DFT results

Formula & Space group & Case & Method & Computed height of the onset of absorption above the band gap with spin-orbit coupling [eV] & Spread of the onset of absorption between polarisations with spin-orbit coupling [eV] & Absorption coefficient at 589 nm with spin-orbit coupling [per μm] & Limiting solar efficiency of a film 500 nm thick with spin-orbit coupling [%] & Refractive index at 589 nm with spin-orbit coupling & Birefringence at 589 nm with spin-orbit coupling \\
\hline
tetragonal Li2SrSnS4 & I-42m & gap: HSE06, wavelength: 589, thickness: 500 & an independent-particle absorption spectrum with spin-orbit coupling (PBE, with HSE06's shift) & 0.37 & 0.06 & 0.00 & 0.0 & 2.35 & 0.055 \\
tetragonal Cu2GaS2Br & I-4m2 & gap: HSE06, wavelength: 589, thickness: 500 & an independent-particle absorption spectrum with spin-orbit coupling (PBE, with HSE06's shift) & 0.01 & 0.28 & 3.97 & 28.7 & 2.79 & 0.375 \\